First-principles data

r2SCAN+rVV10 gives the (001) facet of tetragonal CdMgGe₂As₄ (space group I-4) (terminated by a half-occupied layer of As, with CdGe beneath and, on the other side, terminated by a half-occupied layer of As, with MgGe beneath) an avg. surface energy γs of 0.87 J/m² and an average tensile surface stress (τ11 + τ22)/2 of 1.1 N/m.
r2SCAN predicts that the (10-10) facet of hexagonal NbTaSn₂S₄ (space group P-6m2) (Nb-terminated, with Sn₂S₄ beneath and, on the other side, Ta-terminated, with Sn₂S₄ beneath) has an avg. surface energy γs of 0.99 J/m² and an average tensile surface stress (τ11 + τ22)/2 of -0.1 N/m.
r2SCAN+rVV10 predicts that the (211) surface of La4Bi3 (space group I-43d) (ending in La over La and Bi and, on the other side, ending in La over Bi) has an avg. surface energy γs of 0.94 J/m² and an average tensile surface stress (τ11 + τ22)/2 of 0.4 N/m.
r2SCAN gives the (100) surface of Ti5NbPt2 (space group P-4m2) (ending in TiNbPt over Ti and, on the other side, ending in Ti over Ti2Pt) an avg. surface energy γs of 2.31 J/m² and an average tensile surface stress (τ11 + τ22)/2 of 2.2 N/m.
r2SCAN predicts that the (100) surface of Heusler Pd2TiAl (space group Fm-3m) (ending in TiAl over 2 Pd and, on the other side, ending in 2 Pd over TiAl) has an avg. surface energy γs of 2.03 J/m² and an average tensile surface stress (τ11 + τ22)/2 of 2.8 N/m.
r2SCAN gives the (110) facet of orthorhombic BaSi₆ON₈ (space group Imm2) (terminated by a half-occupied layer of Ba, with N beneath) an avg. surface energy γs of 1.79 J/m², a filled surface-state position with respect to the VB maximum of 0.23 eV, a lowest empty surface level below the bottom of the conduction band of 0.89 eV and an average tensile surface stress (τ11 + τ22)/2 of -0.3 N/m.
r2SCAN+rVV10 predicts that the (010) surface of Ba2GdCl7 (space group P21/c) (ending in Ba over Cl and Cl and, on the other side, ending in Cl over Gd) has an avg. surface energy γs of 0.49 J/m², a filled surface-state position with respect to the VB maximum of 0.66 eV and an average tensile surface stress (τ11 + τ22)/2 of 0.2 N/m.
r2SCAN gives the (0001) facet of hexagonal PbAgHo (space group P6₃mc) (Ag-terminated, with Pb beneath and, on the other side, Ho-terminated, with Pb beneath) an avg. surface energy γs of 1.27 J/m² and an average tensile surface stress (τ11 + τ22)/2 of -0.3 N/m.
r2SCAN gives the (0001) surface of Mo2GaC MAX phase (space group P63/mmc) (ending in Ga over Mo and, on the other side, ending in Mo over C) an avg. surface energy γs of 2.37 J/m² and an average tensile surface stress (τ11 + τ22)/2 of 2.1 N/m.
r2SCAN predicts that the (101) facet of tetragonal TiCu₄Se₄ (space group I-42m) (terminated by a half-occupied layer of Cu, with Se, Cu, Se and CuTi beneath) has an avg. surface energy γs of 0.54 J/m², a lowest empty surface level below the bottom of the conduction band of 0.11 eV and an average tensile surface stress (τ11 + τ22)/2 of -0.7 N/m.
r2SCAN gives the (110) facet of tetragonal InPt₂U₂ (space group P4/mbm) (U-terminated, with 2 In beneath and, on the other side, Pt-terminated, with U₂Pt₂ beneath) an avg. surface energy γs of 1.41 J/m² and an average tensile surface stress (τ11 + τ22)/2 of 0.9 N/m.
r2SCAN gives the (10-11) facet of TiP-type ZrAs (Zr-terminated, with As beneath and, on the other side, As-terminated, with Zr and As beneath) an avg. surface energy γs of 1.35 J/m² and an average tensile surface stress (τ11 + τ22)/2 of 0.8 N/m.
r2SCAN predicts that the (110) facet of orthorhombic ZnMgS₂ (space group Pna2₁) (MgS-terminated, with ZnS beneath and, on the other side, MgS-terminated, with MgS beneath) has an avg. surface energy γs of 0.61 J/m² and an average tensile surface stress (τ11 + τ22)/2 of 0.1 N/m.
r2SCAN gives the (10-10) facet of hexagonal AlPtMn (space group P6₃/mmc) (PtAl-terminated, with PtAl beneath and, on the other side, terminated by 2 Mn, with PtAl beneath) an avg. surface energy γs of 1.83 J/m² and an average tensile surface stress (τ11 + τ22)/2 of 1.7 N/m.
r2SCAN gives the (112) facet of tetragonal Al₃AuLa (space group I4mm) (Au-terminated, with LaAl₂ beneath and, on the other side, Al-terminated, with LaAl₂ beneath) an avg. surface energy γs of 1.22 J/m² and an average tensile surface stress (τ11 + τ22)/2 of 1.0 N/m.
r2SCAN gives the (0001) facet of rhombohedral Al₂Pt₇Ca₃ (space group R-3m) (Pt-terminated, with Ca beneath and, on the other side, Ca-terminated, with 3 Pt beneath) an avg. surface energy γs of 1.36 J/m² and an average tensile surface stress (τ11 + τ22)/2 of 1.6 N/m.